Simulation summary

With r²SCAN+rVV10, we obtain for LaCo$_2$As$_3$ (Pbcm) a formation energy of -0.63 eV/atom.
Calculations on Ta2Ir5Si (P-62m) with r2SCAN meta-GGA yield a volume of 14.9 Å³/atom.
Calculations on Ni3Pd5Cu4 (P4/mmm) with DFT (PBEsol) (remark: the magnetic order is undecided) yield a magnetic moment of 0.00 μB/atom.
Calculations on Nb$_{12}$Mn$_{12}$Ge$_3$Si$_5$B$_4$ (P$\bar{6}$) with r2SCAN meta-GGA yield a formation energy of -0.50 eV/atom.
With r²SCAN+rVV10, we obtain for Rh$_2$Si$_2$Se (Pbcn) a volume of 16.3 Å³/atom.
Calculations on Ho$_4$Os$_7$Si$_6$ (Im$\bar{3}$m) with r2SCAN meta-GGA yield a bulk modulus of 192 GPa.
With r2SCAN meta-GGA, we obtain for Ca$_2$Ag$_2$SiO$_5$ (P$\bar{1}$) a formation energy of -2.21 eV/atom.
Calculations on VSb$_3$S$_6$ (P2$_1$/m) with r²SCAN+rVV10 yield a formation energy of -0.54 eV/atom.
Calculations on SrCuIn$_5$ (I4/mmm) with r2SCAN meta-GGA yield a volume of 25.6 Å³/atom.
With r²SCAN+U, we obtain for corrugated-layer lithium iron dioxide a volume of 9.1 Å³/atom.
Calculations on LaIr2O6 (P-31m) with r2SCAN meta-GGA yield a formation energy of -1.66 eV/atom.
With r²SCAN+rVV10, we obtain for BeGe$_2$P$_2$ (P$\bar{3}$m1) a magnetic moment of 0.00 μB/atom.
With r2SCAN meta-GGA, we obtain for Fe4Pd3Pt9 (R3m) a density of 16.36 g/cm³, an energy above competing phases of 5 meV/atom, a cohesive energy of 5.40 eV/atom and a states at Fermi level of 0.70 per eV per atom.
Calculations on TlFeO(CO3) (#189) with r²SCAN+U yield a density of 6.11 g/cm³ and an energy above competing phases of 117 meV/atom.
Calculations on ZnPtS$_2$ (Pnnm) with r²SCAN+rVV10 yield a density of 7.24 g/cm³, an energy above competing phases of 96 meV/atom and a cohesive energy of 4.14 eV/atom.
Calculations on the (100) surface of Tl4Sb4TeS7 (P1) with r²SCAN+rVV10 yield a surface energy of 0.18 J/m2.
Calculations on LuNiO$_2$ (P6$_3$/mcm) with r²SCAN+U (remark: the magnetic order is undecided) yield a largest atomic moment of 1.06 μB, a magnetisation of 0.20 T and a lead of parallel spins over the best other order of 0.0 meV per magnetic atom.
With r2SCAN meta-GGA, we obtain for LiZnGaN$_2$ (P6$_3$mc) a volume of 10.9 Å³/atom.
With r2SCAN meta-GGA, we obtain for MnFeB (C2/c) a formation energy of -0.22 eV/atom.
Calculations on Cr$_2$WSe$_5$ (P$\bar{3}$) with r²SCAN+rVV10 yield a volume of 20.6 Å³/atom.
Calculations on Fe$_4$AlGeO$_8$ (P2$_1$) with r2SCAN meta-GGA yield a calculated least direct gap of 0.50 eV.
With r2SCAN meta-GGA, we obtain for discandium trisulfide (Fddd) a density of 2.89 g/cm³, an energy above competing phases of -126 meV/atom and a cohesive energy of 5.57 eV/atom. In experiments on Sc2S3 (Fddd), the density is 2.89 g/cm³ (Sc2S3 type, orthorhombic, 298 K) and the cohesive energy is 5.71 eV per atom (heats of formation).
Calculations on LiBa$_2$Ge$_3$ (P6/mmm) with r2SCAN meta-GGA yield a density of 4.93 g/cm³, an energy above competing phases of 31 meV/atom, a cohesive energy of 3.52 eV/atom and a states at Fermi level of 0.35 per eV per atom.
Calculations on TiTa$_2$AgZnSn$_2$Ge (P4) with r2SCAN meta-GGA (remark: the magnetic order is undecided) yield a largest atomic moment of 0.37 μB, a magnetisation of 0.00 T, a size of the spin polarisation at Fermi level of 2 % and a lead of parallel spins over the best other order of 0.0 meV per magnetic atom.
Calculations on Mn$_3$Co$_6$Ge$_2$P (Cmcm) with r2SCAN meta-GGA yield a magnetic moment of 1.34 μB/atom.
With r2SCAN meta-GGA, we obtain for Ag$_2$Ir$_2$O$_5$ (Cmcm) a largest atomic moment of 0.40 μB, a magnetisation of 0.00 T and a lead of parallel spins over the best other order of -1 meV per magnetic atom.
Calculations on SnSi$_5$ (P$\bar{3}$m1) with r2SCAN meta-GGA yield a calculated band gap of 0.00 eV.
Calculations on CoGe$_7$ (Pmn2$_1$) with r2SCAN meta-GGA yield a density of 5.65 g/cm³, an energy above competing phases of 50 meV/atom, a cohesive energy of 3.96 eV/atom and a states at Fermi level of 0.09 per eV per atom.
With r2SCAN meta-GGA, we obtain for MgNiBeSn (F-43m) a magnetic moment of 0.00 μB/atom.
With r²SCAN+U+rVV10, we obtain for Mn$_2$SnSiO$_6$ (P$\bar{1}$) a magnetic moment of 0.00 μB/atom.
Calculations on Au$_4$ZrO$_4$ (P1) with r2SCAN meta-GGA yield a calculated band gap of 0.00 eV.
With r2SCAN meta-GGA, we obtain for LiTaIrAl (F-43m) a magnetic moment of 0.00 μB/atom.